Computed values

According to r2SCAN+D4, Bi<sub>7</sub>RhGe<sub>8</sub>Te<sub>20</sub> (P3m1, no. 156) has a volumetric mass density of 7.03 g/cm^3 and a ΔE vs. competing phases of 79 meV per atom.

According to r2SCAN+rVV10, the (0 0 1) In<sub>31</sub>WTe<sub>16</sub>S<sub>32</sub> surface (Cm, no. 8) (remark: may be polar) has a specific surface energy of 0.47 J/m².

At the DFT (PBEsol) level, Ti<sub>3</sub>Cr<sub>2</sub>Ge<sub>3</sub> (P6<sub>3</sub>/mcm, no. 193) shows an average formation energy E<sub>f</sub> for a vacancy set of 1.83 eV.

According to r2SCAN+rVV10, Ba<sub>3</sub>Bi<sub>2</sub>O (Cmcm, no. 63) has a volumetric mass density of 6.67 g/cm^3, a ΔE vs. competing phases of 58 meV per atom, a cohesive energy (E<sub>coh</sub>) of 4.09 eV per atom and an electronic DOS g(E<sub>F</sub>) of 0.19 per eV per atom.

According to DFT (PBEsol), Ti<sub>3</sub>InC<sub>2</sub> MAX phase has a volume of 13.1 Å³ per atom.

At the HSE06 with spin-orbit coupling where it matters, over all directions level, SnGeO4 (Cmmm) shows an effective mass of electrons of 0.24 m_0.

According to hybrid DFT (HSE06), ZrSnTe<sub>4</sub> (Cmc2<sub>1</sub>, no. 36) has a calculated direct band gap of 0.84 eV and a calculated band gap with SOC of 0.63 eV.

At the r2SCAN+rVV10 level, CdIn<sub>2</sub>SiAs<sub>4</sub> (I-4, no. 82) shows a volumetric mass density of 5.38 g/cm^3, a ΔE vs. competing phases of 21 meV per atom and a cohesive energy (E<sub>coh</sub>) of 3.21 eV per atom.